First-principles data

* CaYInCl₆ [P3̄1c, no. 163]: r2SCAN+rVV10 per-atom electron population of the occupied Y(4d) states 1.6, per-atom electron population of the occupied In(5s) states 2.0, centre of gravity of the occupied In 5s states with respect to the top of the valence band -1.79 eV, per-atom electron population of the occupied In(5p) states 0.7, per-atom electron population of the occupied Cl(3p) states 5.5, centre of gravity of the occupied Cl 3p states with respect to the top of the valence band -2.80 eV
* Hf₂FeCo [Fm3̄m, no. 225]: r2SCAN meta-GGA shear modulus 82.6 GPa, Young's modulus (Y) 211 GPa, Poisson ratio (ν) 0.28, mass per unit volume 12.5 g/cm^3, bulk modulus −V(∂P/∂V) 157 GPa, elastic anisotropy (universal index) 0.11
* Li₃PrP₂ [P3̄m1, no. 164]: r2SCAN meta-GGA m_e* in the ab plane 0.27 m_0, electron mass parallel to the c-axis 0.42 m_0
* Sr3Cu4Zn4 [Immm]: r2SCAN meta-GGA per-atom electron population of the occupied Cu(3d) states 9.9, occupied Cu 3d band center relative to the Fermi level -3.02 eV, per-atom electron population of the occupied Zn(3d) states 10, occupied Zn 3d band center relative to the Fermi level -7.42 eV
* NiPt [I4₁/amd, no. 141]: r2SCAN meta-GGA NN Ni–Pt separation 2.62 Å
* Mn3V(PO4)4 [Pm]: r2SCAN+U effective valence band density of states (300 K) 4.3e+20 cm⁻³, splitting between the top valence band and the next same-spin band 0.02 eV, energy separation between the spin-up and spin-down valence-band maxima 1.01 eV
* Sr2CoN2 [C2/m]: r2SCAN meta-GGA per-atom electron population of the occupied Co(3d) states 7.4, centre of gravity of the occupied Co 3d states with respect to the top of the valence band -2.62 eV, per-atom electron population of the occupied N(2p) states 4.6, centre of gravity of the occupied N 2p states with respect to the top of the valence band -2.91 eV
* SrMnAsF [P4/nmm]: r2SCAN meta-GGA C11 122 GPa, C12 21.4 GPa, C13 38.8 GPa, C33 82.0 GPa, C44 38.2 GPa, C66 33.8 GPa